Calculated properties

Within transition-state theory on HSE06-D3(BJ)//r2SCAN+rVV10, the reaction O-H* + O-Si(OH)3* → (O)2Si(OH)2* + H2O (condensation; following O-H* + SiCl4 → O-SiCl3* + HCl and then O-SiCl3* + H2O → O-SiCl2(OH)* + HCl and then O-SiCl2(OH)* + H2O → O-SiCl(OH)2* + HCl and then O-SiCl(OH)2* + H2O → O-Si(OH)3* + HCl; the grafted Si is bonded to one O of the surface) on OH-terminated amorphous SiO2 (4.1 OH nm⁻²) (cell area 1.45 nm²) (remark: not checked against measurements; one patch of a glass that a learned potential made; this method's largest rise lies between other states) is found to have a log₁₀ k at 100 °C (barrier crossing, k in s⁻¹) of -2.9, a log₁₀ k at 200 °C (barrier crossing, k in s⁻¹) of 0.2, a log₁₀ k at 300 °C (barrier crossing, k in s⁻¹) of 2.2 and a log₁₀ k at 400 °C (barrier crossing, k in s⁻¹) of 3.6.
Within transition-state theory on HSE06-D3(BJ)//r2SCAN+rVV10, the reaction N-AlMeCl* + N2H4 → N-AlCl(NHNH2)* + CH4 (co-reactant's ligand exchange; following N-H* + AlMe2Cl → N-AlMeCl* + CH4; the grafted Al is bonded to one N and two NH2 of the surface) on NH2/NH-terminated β-Si3N4(0001) (6.0 and 6.0 nm⁻², respectively) (cell area 1.50 nm²) (remark: r2SCAN+rVV10 missed its lab check on barriers) is found to have a log10 k for the surface reaction of the adsorbed reactant (k in s⁻¹, 300 °C) of -0.3 and a log10 k for the surface reaction of the adsorbed reactant (k in s⁻¹, 400 °C) of 1.4.
Within RPBE//r2SCAN+rVV10, the reaction O-H* + O-Sn(NMe2)3* → (O)2Sn(NMe2)2* + HNMe2 (later ligand exchange; following O-H* + Sn(NMe2)4 → O-Sn(NMe2)3* + HNMe2; the grafted Sn is bonded to one O and one OH of the surface) on hydroxylated β-Ga2O3(010) with a terminal-OH coverage of 5.8 per nm² and a bridging-OH coverage of 5.8 per nm² (1.37 nm² supercell) (remark: r2SCAN+rVV10 missed its lab check on barriers; a higher saddle may lie on the way; the path ends above the lowest product, and the step's own rise may be far lower) is found to have an energetic span δE, max(Ej − Ei) with state j after state i, desorption included of 0.35 eV.
A Hf atom (bonded to 4 I, and to Co and 3 Si of the surface) of intact adsorbed HfI4 on pristine CoSi2(111) terminated by a complete Si–Co–Si triple layer (coverage 0.91 × 10¹⁴ cm⁻²) was studied in r2SCAN ΔSCF on r2SCAN+rVV10 geometries (remark: not checked against measurements; at best metastable, as a reacted form is lower; less sure for a transition metal in a compound), where its work-function-corrected Hf 4f7/2 binding energy shift vs. Hf with 4 bonded I neighbours in HfI4 vapour (Φ of the adsorbate-free surface added) equals -2.14 eV, its hafnium 4f7/2 chemical shift (initial-state part, relative to hafnium bonded to 4 I in HfI4 vapour, after adding the work function of the surface without adsorbates) equals 0.18 eV and its final-state (FS) term of the Hf 4f7/2 CLS (ref. Hf bound to 4 I in HfI4 gas, adsorbate-free surface WF added) equals -2.32 eV.
Within RPBE + harmonic transition-state theory on rescaled rev-vdW-DF2 geometries and vibrations, near-surface N out-diffusion in Pt(111) (10.6 N/nm² adlayer (5/cell), weakest-bound atom, 2.15–4.3 Å deep → subsurface ≤ 2.15 Å deep, most stable site of each range, rest on the surface) (remark: not checked against measurements) is found to have a log₁₀(k/s⁻¹) at 200 °C of -4.7, a log₁₀(k/s⁻¹) at 300 °C of -1.5 and a log₁₀(k/s⁻¹) at 400 °C of 0.7.
a free-standing Hf0.5Zr0.5O2 slab (parent phase: polar orthorhombic Pca21, orientation: (001), cation layers: 6) (polar axis c, Hf and Zr in alternate planes, 1×2 cell, with 2 × (OH⁻ added on the positive face and H⁺ added on the negative face), doped with 1 Ta for Hf and 1 N for O per 53 Å² cell, dopants in the outermost cation layer at the polarization's positive face) was studied in PBEsol on r2SCAN+rVV10 geometries (remark: not checked against measurements; includes a lasting rearrangement of the host; sensitive to the arrangement of H), where its ΔE_vac(doped) − ΔE_vac(undoped) with ΔE_vac taken as positive minus negative polar face equals -0.43 eV.
Within LAK with a full core hole on r2SCAN geometries, an O atom (neighbours Ga at 1.88 Å (which has 4 O), Ga at 2.01 Å (5 O), In at 2.13 Å (5 O), In at 2.45 Å (5 O); 3.39 Å from the defect) at an O vacancy (charge 0; the missing O was bonded to 1 In, 1 Ga and 2 Zn; nearest metals In at 1.7 Å, Zn at 1.9 Å, Zn at 2.2 Å, Ga at 2.6 Å and In at 3.6 Å) in amorphous indium gallium zinc oxide with an atomic ratio of In:Ga:Zn = 3:2:1 (remark: such values missed their lab check; a learned potential made the glass; includes a lasting rearrangement of the glass) is found to have an oxygen K-edge absorption threshold shift ΔE relative to the same atom in the absence of the defect of -0.15 eV and a ΔE_centroid (O K-edge XAS, relative to the same atom without the defect) of 0.20 eV.
Within r2SCAN+rVV10, the etch step *ZnF + HF(g) → *ZnF-F + H (on 1 O), where F is shared with Zn and Zn (HF splitting its H-F bond) on fluorinated wurtzite ZnO(10-10) slab with 11.9 F per nm² of surface (initial Zn coordination: O at 1.88, O at 1.93, O at 1.99, F at 2.05 Å, lateral cell area 1.34 nm²) (remark: the saddle covers only a later part of the step; the surface is metastable, as it has a lower form; charges from the smooth valence density) is found to have a total QTAIM charge of the gas-derived atoms at the transition state of -0.09 e.
Within ωB97M-V/SMD//B3LYP-D4, TiF3–OTi(OH)3 + H3O⁺(aq) (Ti–O acid hydrolysis, TiO2 cluster model) (1 M etchant, +3 explicit H2O, hydrolytic cleavage) (remark: this method missed its lab check; includes the metal's uptake of water; the metal may hold too few waters; forms with a further bridge, which can be much lower, were left out) is found to have an electronic complexation energy (reactant complex minus separated reactants) of -136.4 kJ/mol, a ΔE_elec(TS, Ti–O cleavage) vs. separated reactants of -75.3 kJ/mol and a ΔE_elec of the product complex vs. separated reactants of -86.1 kJ/mol.
A Zn atom (bonded to 4 O; 3.70 Å from the defect) at interstitial H (charge -1; as H on metal; nearest metals Zn at 1.6 Å, Zn at 1.7 Å, In at 3.3 Å, Zn at 3.5 Å and In at 3.6 Å) in a-InZnO (In:Zn = 1:1) was studied in r²SCAN (remark: not checked against measurements; a learned potential made the glass; usually not the lowest form at this charge; without the cell's charged background, about 0.2 eV higher per unit of positive charge; with the core hole its sign may differ), where its initial-state Zn 1s core-level binding energy shift relative to the Zn average in the defect-free film equals -0.12 eV and its defect-induced initial-state shift in the Zn 1s binding energy of the same atom equals -0.15 eV.
the protolytic elimination of HBr from TaH3Br2 + H2 to form TaH4Br in the gas phase was studied in collision-limit rate theory on CCSD(T)//ωB97X-D3(BJ) (remark: the same calculation in ωB97M-V missed its lab check on rates; no saddle was found, and the real rate may be far lower), where its decadic logarithm of an upper limit on the reaction rate constant in cm³ per molecule per second at 100 °C in the high-pressure limit equals -36.7, its decadic logarithm of an upper limit on the reaction rate constant in cm³ per molecule per second at 200 °C in the high-pressure limit equals -30.6, its decadic logarithm of an upper limit on the reaction rate constant in cm³ per molecule per second at 300 °C in the high-pressure limit equals -26.6 and its decadic logarithm of an upper limit on the reaction rate constant in cm³ per molecule per second at 400 °C in the high-pressure limit equals -23.8.
the reaction Pt(MeCp)(CH3)3(g) → Pt(s) + 5 C(s) + 4 CH4(g) was studied in rev-vdW-DF2 (remark: this method missed its lab check, putting depositions too far uphill), where its ΔE_elec of reaction equals -4.86 eV, its reaction free energy at 200 °C with each gas at 1 bar equals -6.52 eV, its reaction free energy at 300 °C with each gas at 1 bar equals -6.84 eV and its reaction free energy at 400 °C with each gas at 1 bar equals -7.13 eV.